DFT results

With ωB97M-V/SMD//B3LYP-D4, we obtain for the reaction of the F⁻ anion with GeH(SiH3)2–SiH3 (model compound for SiGe) that cleaves the Ge–Si linkage in water (3 extra explicit H2O, [etchant] = 1 M, direct, adduct-free alternative to the lowest pathway found) (remark: this method missed its lab check; rough, as a constrained structure stands in for a saddle; ωB97M-V's barriers for Ge and SiGe are far above those from measured etch rates) a Gibbs energy barrier at 25 °C (largest rise from the reactants or any minimum reached first) of 182.1 kJ/mol.

Calculations on the Si-O bond-breaking step for hydridosilsesquioxane (cluster model SiH(OSiH3)2-OSiH3) reacting with the HF/H3O⁺ pair in water (with 3 extra waters treated explicitly, 1 mol L⁻¹ preassembled etchant, via an associative path other than the lowest path identified) with ωB97M-V/SMD//B3LYP-D4 (remark: this method missed its lab check) yield a Gibbs energy barrier at 25 °C (largest rise from the reactants or any minimum reached first) of 75.5 kJ/mol.